Simulation summary

PBEsol (partly with r2SCAN force constants) + T-matrix and Boltzmann transport predicts that a bromine dopant on an oxygen site (Br_O) in ZnInGaO4 (indium gallium zinc oxide) (R3m, #160) (1 × 10²⁰ cm⁻³ defects of charge +1 on oxygen sites surrounded by 1 Ga and 3 Zn, ordered structural model, phonon scattering by carriers ignored, mean over crystal directions) (remark: the same calculation in r2SCAN missed its lab check on dopants that give free carriers; the defect's scattering is probably a little low; the real, disordered material conducts heat much less well; probably a little high, from the phonon mesh) has a reduction of the lattice thermal conductivity at 300 K of 23 % and an added thermal resistivity at 300 K of 13 m K/kW.

PBEsol (partly with r2SCAN force constants) + T-matrix and Boltzmann transport predicts that interstitial Mn in zinc-blende GaAs (F-43m) (charge +2, 5 unpaired electrons, no free-carrier scattering, 1e20 defects/cm³) (remark: the same calculation in r2SCAN missed its lab check on dopants that give free carriers; the defect's scattering is probably a little low; leaves out scattering by the defect's spin or reorientation) has a reduction of the lattice thermal conductivity at 300 K of 27 % and an added thermal resistivity at 300 K of 10 m K/kW.

HSE06 (partly with r2SCAN force constants) + T-matrix and Boltzmann transport predicts that a cobalt dopant on a gallium site (Co_Ga) in GaN (gallium(III) nitride) (q = +2, defect density 1×10²⁰ cm⁻³, without phonon-carrier scattering, orientational average) (remark: the same calculation in r2SCAN missed its lab check on dopants that give free carriers; the defect's scattering is probably a little low; the change in the bonds probably reaches beyond the atoms calculated; from a small supercell, whose images affect the defect strongly) has a reduction of the lattice thermal conductivity at 300 K of 33 % and an added thermal resistivity at 300 K of 2.0 m K/kW.

HSE06 (partly with r2SCAN force constants) + T-matrix and Boltzmann transport gives a lanthanum dopant on a gallium site (La_Ga) in corundum-type gallium(III) oxide (neutral, La relaxed off-center, defect concentration 1 × 10²⁰ cm⁻³, directionally averaged) (remark: the same calculation in r2SCAN missed its lab check; the change in the bonds probably reaches beyond the atoms calculated) a reduction of the lattice thermal conductivity at 300 K of 17 % and an added thermal resistivity at 300 K of 14 m K/kW.